Relaxed structures from a DFT study of these cases:
- (1-ethyl-1,4-cyclohexadiene)(ethylbenzene)ruthenium adsorbed on amorphous Si3N4 with 4.3 F and 4.3 NH per nm²
- the reaction N-H* + Ru(PhEt)(Et-chd) → N-Ru(PhEt)(Et-chd·H)* (Ru(PhEt)(Et-chd) = (1-ethyl-1,4-cyclohexadiene)(ethylbenzene)ruthenium) on amorphous Si3N4 with 4.3 F and 4.3 NH per nm²
- the reaction Ru(PhEt)(Et-chd) → Ru(PhEt)* + Et-chd (Ru(PhEt)(Et-chd) = (1-ethyl-1,4-cyclohexadiene)(ethylbenzene)ruthenium) on amorphous Si3N4 with 4.3 F and 4.3 NH per nm²
- the reaction N-H* + Ru(PhEt)(Et-chd) → N-Ru(Et-chd)(PhEt·H)* (Ru(PhEt)(Et-chd) = (1-ethyl-1,4-cyclohexadiene)(ethylbenzene)ruthenium) on amorphous Si3N4 with 4.3 F and 4.3 NH per nm²

They can include metastable forms and reference structures, such as a clean host or a free molecule. Learned potentials proposed many of the starting structures, and made any amorphous part.

A slab (C8F5H28N41RuSi31), relaxed in r2SCAN+rVV10 with the first 39 atoms held:
114
Lattice="10.7284 0 0 0.5929 10.8538 0 0 0 32.5" pbc="T T F"
H 2.188 4.547 6
H 5.754 2.33 6.18
H 10.494 4.26 6.169
H 3.997 7.335 6.398
H 6.981 8.052 6.418
H 3.483 2.948 6.589
H 6.258 10.457 6.727
H 5.228 4.858 6.786
Si 1.007 4.578 6.898
H 1.956 8.568 7.009
H 10.335 1.802 7.178
N 3.734 6.919 7.282
Si 5.192 1.868 7.478
N 3.711 2.662 7.536
N 8.811 6.255 7.483
H 2.967 10.382 7.474
N 5.474 0.144 7.553
H 8.732 0.884 7.606
H 11.187 8.916 7.608
N 0.959 6.191 7.706
Si 7.428 7.49 7.714
N 8.138 0.096 7.828
Si 4.791 5.75 7.882
Si 2.231 7.385 7.867
N 10.335 8.554 8.019
N 1.193 3.546 8.275
Si 10.277 6.88 8.401
N 3.258 10.443 8.433
Si 10.619 2.415 8.501
N 6.178 6.616 8.522
Si 6.696 0.455 8.708
N 6.376 2.136 8.839
Si 2.89 3.427 8.774
Si 9.291 9.658 8.783
Si 8.696 4.95 8.914
N 7.897 8.588 8.904
N 9.094 3.269 8.985
N 3.942 4.813 9.137
N 2.371 7.853 9.543
Si 2.258 0.802 9.617
N 0.537 1.133 9.577
Si 3.471 9.27 9.651
Si 7.491 3.035 9.812
N 9.788 5.964 9.791
N 7.272 4.742 9.884
N 3.089 2.266 9.996
N 4.978 8.663 10.043
Si 6.641 8.924 10.037
Si 6.423 6.201 10.212
N 7.123 10.535 10.347
N 9.681 10.464 10.333
Si 3.919 5.099 10.823
N 3.391 10.574 10.826
Si 10.551 0.228 10.94
Si 1.937 7.058 11.082
N 7.046 7.592 11.08
N 2.277 5.332 11.242
N 5.014 6.287 11.23
N 7.77 2.45 11.414
Si 9.996 5.768 11.462
Si 8.439 10.322 11.523
Si 3.646 2.462 11.627
N 4.638 3.807 11.641
Si 4.685 7.936 11.633
N 11.082 7.068 11.733
N 10.472 4.126 11.831
N 0.978 9.699 11.791
N 3.025 7.927 12.107
N 4.731 1.267 12.214
Si 9.397 2.76 12.226
N 10.452 1.383 12.256
Si 1.411 4.263 12.32
Si 4.332 10.718 12.288
N 8.941 8.864 12.407
Si 6.448 1.742 12.476
N 2.191 2.741 12.541
N 8.692 6.037 12.545
Si 7.9 7.524 12.526
Si 10.628 8.562 12.482
H 4.982 4.095 12.55
N 5.213 9.271 12.654
N 7.377 0.39 12.887
Si 2.207 9.208 13.003
Si 1.231 1.457 13.196
N 2.294 0.068 13.333
H 8.605 5.399 13.324
F 6.291 2.766 13.689
F 8.943 3.071 13.723
H 5.277 9.084 13.651
F 1.396 4.977 13.755
H 7.943 10.743 13.762
F 7.006 7.557 13.852
N 0.801 8.558 13.979
H 0.929 7.643 14.398
F 0.765 1.938 14.635
Ru 2.368 9.749 15.183
H 9.855 9.77 15.776
H 5.071 10.496 16.05
H 4.586 8.021 16.212
C 4.108 10.145 16.401
C 3.828 8.755 16.459
H 2.731 1.299 16.672
C 2.514 0.242 16.776
H 2.248 7.302 16.795
C 2.518 8.351 16.827
C 9.727 9.688 16.857
H 10.748 7.807 17.082
H 8.755 9.238 17.063
C 1.509 9.315 17.163
C 1.843 10.693 17.249
H 9.719 10.696 17.274
H 0.513 0.577 17.529
C 10.84 8.831 17.454
H 10.719 8.769 18.542

A slab (C16F5H40N41RuSi31), relaxed in r2SCAN+rVV10 with the first 39 atoms held:
134
Lattice="10.7284 0 0 0.5929 10.8538 0 0 0 32.5" pbc="T T F"
H 2.188 4.547 6
H 5.754 2.33 6.18
H 10.494 4.26 6.169
H 3.997 7.335 6.398
H 6.981 8.052 6.418
H 3.483 2.948 6.589
H 6.258 10.457 6.727
H 5.228 4.858 6.786
Si 1.007 4.578 6.898
H 1.956 8.568 7.009
H 10.335 1.802 7.178
N 3.734 6.919 7.282
Si 5.192 1.868 7.478
N 3.711 2.662 7.536
N 8.811 6.255 7.483
H 2.967 10.382 7.474
N 5.474 0.144 7.553
H 8.732 0.884 7.606
H 11.187 8.916 7.608
N 0.959 6.191 7.706
Si 7.428 7.49 7.714
N 8.138 0.096 7.828
Si 4.791 5.75 7.882
Si 2.231 7.385 7.867
N 10.335 8.554 8.019
N 1.193 3.546 8.276
Si 10.277 6.88 8.401
N 3.258 10.443 8.433
Si 10.619 2.415 8.501
N 6.178 6.616 8.522
Si 6.696 0.455 8.708
N 6.376 2.136 8.84
Si 2.89 3.427 8.774
Si 9.291 9.658 8.783
Si 8.696 4.95 8.914
N 7.897 8.588 8.904
N 9.094 3.269 8.985
N 3.942 4.813 9.137
N 2.371 7.853 9.543
Si 2.268 0.801 9.613
N 0.544 1.137 9.559
Si 3.477 9.264 9.639
Si 7.495 3.033 9.814
N 9.797 5.959 9.795
N 7.269 4.739 9.882
N 3.088 2.27 10.001
N 4.977 8.641 10.022
Si 6.636 8.922 10.033
Si 6.419 6.199 10.21
N 7.106 10.534 10.347
N 9.647 10.507 10.312
Si 3.918 5.101 10.826
N 3.426 10.571 10.806
Si 10.536 0.233 10.889
Si 1.946 7.083 11.118
N 7.051 7.585 11.065
N 5.009 6.292 11.238
N 2.291 5.346 11.284
N 7.784 2.45 11.419
Si 10.016 5.761 11.467
Si 8.431 10.323 11.515
Si 3.657 2.457 11.63
N 4.64 3.807 11.642
Si 4.688 7.945 11.63
N 0.969 9.663 11.622
N 10.491 4.114 11.845
N 11.09 7.063 11.766
N 3.032 7.998 12.144
N 4.744 1.27 12.227
N 10.48 1.35 12.244
Si 9.425 2.735 12.223
Si 1.429 4.246 12.345
Si 4.363 10.709 12.265
N 8.951 8.861 12.383
Si 6.463 1.746 12.483
N 8.689 6.022 12.527
Si 7.916 7.516 12.498
Si 10.643 8.577 12.502
N 2.205 2.707 12.561
H 4.986 4.096 12.55
N 5.27 9.281 12.606
N 7.379 0.383 12.887
Si 2.116 9.339 12.898
Si 1.266 1.393 13.191
H 8.598 5.401 13.32
N 2.919 10.843 13.314
H 5.601 9.152 13.553
F 6.314 2.772 13.696
F 8.982 3.004 13.732
F 1.425 4.917 13.797
F 7.014 7.576 13.823
H 7.999 10.764 13.777
N 0.871 8.742 13.93
F 0.79 1.792 14.652
H 3.872 8.21 14.717
H 10.208 6.223 14.907
H 9.413 8.513 14.928
H 8.482 4.528 15.381
H 7.741 6.128 15.592
C 3.371 8.312 15.673
H 3.064 6.164 15.83
H 3.573 10.442 15.773
C 9.892 6.083 15.946
Ru 1.148 8.308 15.892
C 8.497 5.441 15.977
C 9.672 8.6 15.977
C 2.937 7.135 16.298
H 8.102 10.013 16.261
H 9.688 10.73 16.319
H 10.615 5.388 16.387
C 3.492 9.596 16.459
C 9.126 9.841 16.634
H 0.918 0.776 16.694
C 9.943 7.413 16.664
H 8.206 5.16 16.99
H 4.363 9.624 17.134
C 2.17 9.667 17.19
C 2.169 7.242 17.494
C 1.052 0.161 17.586
H 1.791 6.348 17.974
C 1.791 8.525 17.955
H 0.074 0.045 18.058
H 2.981 1.045 18.086
C 9.073 9.757 18.123
C 9.685 7.339 18.152
H 8.844 6.647 18.3
C 2.009 0.87 18.551
H 10.514 6.858 18.684
H 8.791 10.657 18.662
H 1.604 1.839 18.85
H 1.09 8.629 18.773
C 9.327 8.639 18.798
H 2.169 0.275 19.453
H 9.25 8.639 19.881

A slab (C16F5H40N41RuSi31), relaxed in r2SCAN+rVV10 with the first 39 atoms held:
134
Lattice="10.7284 0 0 0.5929 10.8538 0 0 0 32.5" pbc="T T F"
H 2.188 4.547 6
H 5.754 2.33 6.18
H 10.494 4.26 6.169
H 3.997 7.335 6.398
H 6.981 8.052 6.418
H 3.483 2.948 6.589
H 6.258 10.457 6.727
H 5.228 4.858 6.786
Si 1.007 4.578 6.898
H 1.956 8.568 7.009
H 10.335 1.802 7.178
N 3.734 6.919 7.282
Si 5.192 1.868 7.478
N 3.711 2.662 7.536
N 8.811 6.255 7.483
H 2.967 10.382 7.474
N 5.474 0.144 7.553
H 8.732 0.884 7.606
H 11.187 8.916 7.608
N 0.959 6.191 7.706
Si 7.428 7.49 7.714
N 8.138 0.096 7.828
Si 4.791 5.75 7.882
Si 2.231 7.385 7.867
N 10.335 8.554 8.019
N 1.193 3.546 8.276
Si 10.277 6.88 8.401
N 3.258 10.443 8.433
Si 10.619 2.415 8.501
N 6.178 6.616 8.522
Si 6.696 0.455 8.708
N 6.376 2.136 8.84
Si 2.89 3.427 8.774
Si 9.291 9.658 8.783
Si 8.696 4.95 8.914
N 7.897 8.588 8.904
N 9.094 3.269 8.985
N 3.942 4.813 9.137
N 2.371 7.853 9.543
Si 2.265 0.801 9.611
N 0.542 1.137 9.566
Si 3.476 9.265 9.641
Si 7.496 3.033 9.811
N 9.795 5.968 9.795
N 7.269 4.738 9.884
N 3.093 2.267 9.992
N 4.978 8.646 10.034
Si 6.639 8.915 10.035
Si 6.418 6.198 10.211
N 7.108 10.527 10.346
N 9.648 10.504 10.317
Si 3.916 5.108 10.828
N 3.425 10.575 10.804
Si 10.54 0.22 10.899
Si 1.937 7.101 11.128
N 7.069 7.575 11.061
N 5.006 6.3 11.241
N 2.291 5.356 11.299
N 7.788 2.443 11.415
Si 10.018 5.761 11.465
Si 8.432 10.318 11.516
Si 3.664 2.457 11.615
N 4.644 3.81 11.635
Si 4.671 7.952 11.638
N 0.972 9.645 11.623
N 10.482 4.097 11.792
N 11.09 7.058 11.796
N 4.75 1.27 12.211
Si 9.425 2.735 12.215
N 3.022 8.018 12.15
N 10.479 1.343 12.258
Si 1.412 4.226 12.311
Si 4.367 10.709 12.256
N 8.95 8.858 12.405
Si 6.461 1.752 12.469
N 2.208 2.704 12.534
H 4.979 4.096 12.549
N 8.695 6.007 12.532
Si 7.922 7.501 12.498
Si 10.651 8.578 12.549
N 5.282 9.28 12.615
N 7.382 0.395 12.888
Si 2.101 9.37 12.933
Si 1.279 1.401 13.183
N 2.343 0.01 13.311
H 8.624 5.389 13.329
H 5.466 9.116 13.598
F 6.308 2.772 13.687
F 8.99 3.033 13.724
H 7.791 10.696 13.712
F 1.318 4.817 13.789
F 7.027 7.538 13.835
N 0.86 8.843 13.975
H 2.521 6.733 14.185
F 0.818 1.813 14.649
H 9.319 0.3 14.672
H 3.556 8.744 14.658
H 8.446 9.127 14.774
C 2.675 6.838 15.253
H 3.27 5.971 15.569
H 0.637 6.054 15.638
C 3.404 8.15 15.565
C 9.025 9.419 15.636
C 9.851 10.581 15.589
H 4.417 7.949 15.946
H 2.421 0.099 15.957
C 1.357 6.787 15.98
Ru 0.494 8.804 16.098
H 5.281 10.02 16.409
H 10.707 0.947 16.605
C 2.618 8.942 16.586
C 10.072 0.076 16.664
H 8.376 7.734 16.811
C 9.008 8.615 16.772
C 3.163 10.336 16.847
C 4.646 10.364 17.228
C 1.309 7.209 17.316
H 4.367 0.526 17.476
H 2.592 10.805 17.654
C 2.469 8.03 17.812
C 10.678 10.083 17.808
C 9.827 8.955 17.888
H 0.595 6.765 17.999
H 3.37 7.44 18.058
H 4.851 9.725 18.092
H 2.195 8.599 18.706
H 0.578 10.326 18.657
H 9.424 7.158 18.971
C 9.698 8.196 19.175
H 7.664 8.868 19.543
H 10.655 8.184 19.703
C 8.626 8.842 20.058
H 8.897 9.869 20.309
H 8.502 8.283 20.986

A slab (C16F5H40N41RuSi31), relaxed in r2SCAN+rVV10 with the first 39 atoms held:
134
Lattice="10.7284 0 0 0.5929 10.8538 0 0 0 32.5" pbc="T T F"
H 2.188 4.547 6
H 5.754 2.33 6.18
H 10.494 4.26 6.169
H 3.997 7.335 6.398
H 6.981 8.052 6.418
H 3.483 2.948 6.589
H 6.258 10.457 6.727
H 5.228 4.858 6.786
Si 1.007 4.578 6.898
H 1.956 8.568 7.009
H 10.335 1.802 7.178
N 3.734 6.919 7.282
Si 5.192 1.868 7.478
N 3.711 2.662 7.536
N 8.811 6.255 7.483
H 2.967 10.382 7.474
N 5.474 0.144 7.553
H 8.732 0.884 7.606
H 11.187 8.916 7.608
N 0.959 6.191 7.706
Si 7.428 7.49 7.714
N 8.138 0.096 7.828
Si 4.791 5.75 7.882
Si 2.231 7.385 7.867
N 10.335 8.554 8.019
N 1.193 3.546 8.276
Si 10.277 6.88 8.401
N 3.258 10.443 8.433
Si 10.619 2.415 8.501
N 6.178 6.616 8.522
Si 6.696 0.455 8.708
N 6.376 2.136 8.84
Si 2.89 3.427 8.774
Si 9.291 9.658 8.783
Si 8.696 4.95 8.914
N 7.897 8.588 8.904
N 9.094 3.269 8.985
N 3.942 4.813 9.137
N 2.371 7.853 9.543
Si 2.261 0.799 9.617
N 0.537 1.133 9.571
Si 3.482 9.264 9.637
Si 7.495 3.034 9.815
N 9.794 5.963 9.793
N 7.269 4.74 9.881
N 3.082 2.27 10.002
N 4.979 8.639 10.017
Si 6.638 8.92 10.035
Si 6.421 6.199 10.208
N 7.114 10.532 10.345
N 9.66 10.483 10.325
Si 3.925 5.098 10.827
N 3.41 10.564 10.81
Si 10.529 0.246 10.919
Si 1.958 7.072 11.109
N 7.06 7.579 11.062
N 5.01 6.294 11.236
N 2.297 5.341 11.282
N 7.784 2.455 11.417
Si 10.016 5.754 11.461
Si 8.431 10.312 11.523
Si 3.653 2.46 11.632
N 4.643 3.805 11.643
Si 4.691 7.947 11.629
N 0.946 9.695 11.73
N 10.494 4.112 11.822
N 11.101 7.055 11.754
N 3.03 7.996 12.139
N 4.738 1.27 12.216
Si 9.417 2.752 12.229
N 10.472 1.369 12.264
Si 1.424 4.244 12.341
Si 4.361 10.711 12.265
N 8.955 8.843 12.392
Si 6.458 1.744 12.478
N 8.704 6.016 12.536
Si 7.912 7.5 12.505
Si 10.635 8.546 12.485
N 2.204 2.711 12.567
H 4.988 4.091 12.554
N 5.281 9.288 12.58
N 7.359 0.373 12.876
Si 2.154 9.328 12.929
Si 1.267 1.401 13.211
H 8.633 5.399 13.335
N 2.918 10.845 13.319
H 5.607 9.169 13.529
F 6.311 2.764 13.69
F 8.972 3.064 13.726
F 1.385 4.935 13.781
F 6.984 7.541 13.804
H 8.026 10.814 13.795
N 0.9 8.637 13.962
H 1.146 7.745 14.392
F 0.805 1.787 14.674
H 8.735 9.538 14.748
H 4.688 8.075 14.871
H 3.232 6.111 15.212
H 8.652 1.123 15.318
H 5.202 10.398 15.255
H 9.037 7.177 15.38
C 3.819 8.171 15.508
C 3.018 7.032 15.743
C 9.13 9.843 15.713
H 3.377 0.581 15.951
Ru 11.188 9.548 16.114
C 4.538 10.515 16.119
C 8.543 0.442 16.164
C 3.592 9.349 16.205
C 8.908 7.4 16.446
H 6.76 7.731 16.36
H 7.647 0.756 16.729
H 7.209 6.051 16.662
C 1.991 7.07 16.654
C 9.284 8.831 16.706
H 1.423 6.169 16.863
C 7.473 7.088 16.877
C 9.811 0.432 16.993
H 10.457 1.305 17.009
H 9.598 6.741 16.986
C 2.513 9.424 17.118
H 5.451 0.676 17.311
C 1.688 8.27 17.37
C 5.39 10.66 17.384
H 6.012 9.776 17.537
H 2.518 10.244 17.828
H 7.349 7.248 17.951
C 10.511 10.288 17.987
C 9.365 9.318 18.138
H 1.181 8.171 18.324
H 4.76 10.785 18.266
H 8.43 9.759 18.525
H 9.634 8.494 18.805
H 11.235 10.394 18.791

A slab (C16F5H40N41RuSi31), relaxed in r2SCAN+rVV10 with the first 39 atoms held:
134
Lattice="10.7284 0 0 0.5929 10.8538 0 0 0 32.5" pbc="T T F"
H 2.188 4.547 6
H 5.754 2.33 6.18
H 10.494 4.26 6.169
H 3.997 7.335 6.398
H 6.981 8.052 6.418
H 3.483 2.948 6.589
H 6.258 10.457 6.727
H 5.228 4.858 6.786
Si 1.007 4.578 6.898
H 1.956 8.568 7.009
H 10.335 1.802 7.178
N 3.734 6.919 7.282
Si 5.192 1.868 7.478
N 3.711 2.662 7.536
N 8.811 6.255 7.483
H 2.967 10.382 7.474
N 5.474 0.144 7.553
H 8.732 0.884 7.606
H 11.187 8.916 7.608
N 0.959 6.191 7.706
Si 7.428 7.49 7.714
N 8.138 0.096 7.828
Si 4.791 5.75 7.882
Si 2.231 7.385 7.867
N 10.335 8.554 8.019
N 1.193 3.546 8.276
Si 10.277 6.88 8.401
N 3.258 10.443 8.433
Si 10.619 2.415 8.501
N 6.178 6.616 8.522
Si 6.696 0.455 8.708
N 6.376 2.136 8.84
Si 2.89 3.427 8.774
Si 9.291 9.658 8.783
Si 8.696 4.95 8.914
N 7.897 8.588 8.904
N 9.094 3.269 8.985
N 3.942 4.813 9.137
N 2.371 7.853 9.543
Si 2.248 0.807 9.605
N 0.531 1.136 9.582
Si 3.459 9.27 9.661
Si 7.494 3.036 9.815
N 9.787 5.962 9.786
N 7.27 4.746 9.887
N 3.078 2.273 9.997
Si 6.63 8.924 10.027
N 4.971 8.67 10.075
Si 6.414 6.205 10.218
N 9.7 10.455 10.329
N 7.131 10.529 10.352
Si 3.92 5.096 10.825
N 3.37 10.583 10.811
Si 10.577 0.198 10.958
Si 1.955 7.078 11.097
N 7.015 7.614 11.105
N 5.012 6.284 11.238
N 2.289 5.337 11.257
N 7.778 2.442 11.415
Si 10.02 5.758 11.447
Si 8.461 10.283 11.51
Si 3.641 2.468 11.622
N 4.645 3.802 11.641
N 11.097 7.053 11.72
Si 4.672 7.928 11.674
N 10.488 4.116 11.815
N 1.016 9.687 11.808
N 3.021 7.949 12.126
N 4.733 1.258 12.169
Si 9.417 2.756 12.21
N 10.464 1.374 12.272
Si 1.42 4.271 12.326
Si 4.284 10.75 12.261
Si 6.439 1.713 12.448
N 8.974 8.833 12.374
N 8.702 6.008 12.517
Si 7.94 7.501 12.506
Si 10.665 8.548 12.477
N 2.196 2.748 12.561
H 4.979 4.093 12.553
N 5.089 9.281 12.808
N 7.268 0.285 12.865
H 6.061 9.488 13.027
Si 1.243 1.462 13.224
Si 2.209 9.207 13.189
N 2.311 0.104 13.328
H 8.608 5.369 13.294
F 6.313 2.711 13.686
F 8.958 3.062 13.712
H 7.638 0.085 13.783
F 1.377 4.967 13.768
F 7.043 7.555 13.828
N 0.751 8.637 13.984
F 0.771 1.865 14.686
H 0.798 7.888 14.659
Ru 3.948 9.641 14.74
H 3.234 6.313 15.213
H 4.989 6.241 15.263
H 7.749 1.766 15.668
C 4.104 6.517 15.845
H 6.281 8.201 15.843
C 4.156 7.99 16.138
C 5.379 8.726 16.127
H 5.949 3.49 16.289
H 9.947 0.662 16.426
H 8.43 3.148 16.427
H 2.013 8.21 16.449
C 2.971 8.716 16.439
C 5.465 10.104 16.483
H 6.42 10.614 16.514
C 7.771 2.294 16.633
C 3.019 10.117 16.632
H 2.095 10.67 16.735
C 4.271 10.811 16.652
H 3.697 1.031 16.791
H 3.897 4.613 16.86
C 6.404 2.786 16.98
H 10.591 3.008 17.028
C 4.021 5.668 17.113
C 9.815 1.014 17.457
H 1.088 1.873 17.558
C 8.382 1.405 17.677
C 10.78 2.179 17.709
H 4.921 5.767 17.722
H 3.166 5.967 17.723
H 10.068 0.181 18.12
C 5.748 2.412 18.075
H 4.763 2.824 18.281
H 10.676 2.542 18.734
C 7.697 1.014 18.753
H 5.636 0.559 19.124
C 6.296 1.437 19.066
H 8.181 0.359 19.474
H 6.256 1.87 20.076

A slab (C8F5H28N41RuSi31), relaxed in r2SCAN+rVV10 with the first 39 atoms held:
114
Lattice="10.7284 0 0 0.5929 10.8538 0 0 0 32.5" pbc="T T F"
H 2.188 4.547 6
H 5.754 2.33 6.18
H 10.494 4.26 6.169
H 3.997 7.335 6.398
H 6.981 8.052 6.418
H 3.483 2.948 6.589
H 6.258 10.457 6.727
H 5.228 4.858 6.786
Si 1.007 4.578 6.898
H 1.956 8.568 7.009
H 10.335 1.802 7.178
N 3.734 6.919 7.282
Si 5.192 1.868 7.478
N 3.711 2.662 7.536
N 8.811 6.255 7.483
H 2.967 10.382 7.474
N 5.474 0.144 7.553
H 8.732 0.884 7.606
H 11.187 8.916 7.608
N 0.959 6.191 7.706
Si 7.428 7.49 7.714
N 8.138 0.096 7.828
Si 4.791 5.75 7.882
Si 2.231 7.385 7.867
N 10.335 8.554 8.019
N 1.193 3.546 8.276
Si 10.277 6.88 8.401
N 3.258 10.443 8.433
Si 10.619 2.415 8.501
N 6.178 6.616 8.522
Si 6.696 0.455 8.708
N 6.376 2.136 8.84
Si 2.89 3.427 8.774
Si 9.291 9.658 8.783
Si 8.696 4.95 8.914
N 7.897 8.588 8.904
N 9.094 3.269 8.985
N 3.942 4.813 9.137
N 2.371 7.853 9.543
Si 2.248 0.807 9.605
N 0.532 1.136 9.582
Si 3.459 9.27 9.66
Si 7.494 3.036 9.816
N 9.787 5.962 9.786
N 7.27 4.746 9.886
N 3.077 2.273 9.998
Si 6.63 8.924 10.026
N 4.971 8.67 10.073
Si 6.414 6.204 10.218
N 9.698 10.458 10.328
N 7.129 10.529 10.352
Si 3.92 5.096 10.825
N 3.372 10.583 10.809
Si 10.576 0.2 10.957
Si 1.956 7.077 11.097
N 7.014 7.614 11.106
N 5.012 6.283 11.237
N 2.289 5.336 11.256
N 7.777 2.446 11.418
Si 10.02 5.757 11.449
Si 8.461 10.284 11.508
Si 3.64 2.468 11.623
N 4.644 3.803 11.643
N 11.098 7.053 11.722
Si 4.673 7.927 11.671
N 10.487 4.117 11.822
N 1.016 9.686 11.802
N 3.022 7.95 12.125
N 4.733 1.259 12.168
Si 9.415 2.757 12.216
N 10.463 1.374 12.273
Si 1.421 4.271 12.329
Si 4.286 10.751 12.258
N 8.977 8.834 12.37
Si 6.439 1.714 12.451
N 8.7 6.008 12.517
Si 7.942 7.504 12.504
Si 10.667 8.548 12.476
N 2.195 2.746 12.563
H 4.977 4.094 12.556
N 5.09 9.28 12.805
N 7.262 0.28 12.865
H 6.061 9.49 13.023
Si 1.24 1.461 13.226
Si 2.209 9.21 13.181
N 2.309 0.101 13.322
H 8.612 5.375 13.299
F 6.313 2.699 13.697
F 8.954 3.053 13.717
H 7.67 0.115 13.773
F 1.387 4.971 13.769
F 7.053 7.568 13.831
N 0.755 8.643 13.983
F 0.774 1.853 14.691
H 0.807 7.896 14.66
Ru 3.954 9.652 14.733
H 5.312 6.412 15.133
H 3.592 6.179 15.411
H 6.445 8.495 15.844
C 4.513 6.557 15.865
C 4.357 8.027 16.132
C 5.484 8.909 16.125
H 2.21 7.959 16.435
C 3.089 8.593 16.426
H 5.684 0.055 16.489
C 5.395 10.283 16.467
C 2.955 9.99 16.617
C 4.111 10.833 16.614
H 3.388 1.048 16.732
H 1.971 10.429 16.722
H 4.946 4.708 16.917
C 4.83 5.77 17.137
H 5.756 6.125 17.594
H 4.032 5.881 17.874
